Calculated properties

Within one-shot HSE06 on r2SCAN+rVV10 orbitals and geometries, a free-standing (101) slab of tetragonal (P42/nmc) ZrO2 with 6 cation layers (indexed on a 3.6 × 3.6 × 5.2 Å cell, 1×2 cell, bare, 1 Si for Zr per 91 Å² cell, dopants in the middle layers) (remark: not checked against measurements) is found to have a dissolution energy of SiO2 (α-cristobalite) with formation of monoclinic ZrO2 of 1.053 eV per Si.